Formula; Space group; Case; Functional; Remark; Result
ordered SnS0.5Se0.5; P-4m2, No. 115; -; SevenNet-0 (machine-learned potential); doubtful: it relaxed to a cell whose proportions differ from the given one's by over 8%; formation energy -0.14 eV per atom
Ti2Co3Ni2Al3; P4mm, No. 99; at 4 gigapascals; DFT-PBEsol; -; "reflectivity at 589 nm 50.02 %; refractive index at a wavelength of 589 nm 3.129; optical constant k at λ = 589 nm 2.827; refractive index at a wavelength of 193 nm 1.544; optical constant k at λ = 193 nm 2.292"